First-principles data

Compound	Space group	Case	Functional	Result
Ga₂Mg₆Zn	P6̄2m	-	DFT-PBEsol	bulk modulus 48 GPa
Al₄Pt₂TiW	Pmm2	-3% biaxial strain in the (001) plane, other dimensions held	optB88-vdW	density of states within about 0.2 eV of the Fermi level 0.489 states/eV per atom
CsCoC4O4	I-4	-1.5% biaxial strain in the (001) plane, other dimensions held	GLLB-SC	calculated band gap 5.68 eV
Cu₅Pd	P6̄2m	-	DFT-PBEsol	volume 11.9 Å³ per atom